Task: estimate the vdW-DF2 result for methyl alcohol adsorbed on an uncovered cobalt (0001) surface (undissociated, 1.19 molecules/nm²).
Answer: shortest bond from adsorbate O to surface Co 2.29 angstrom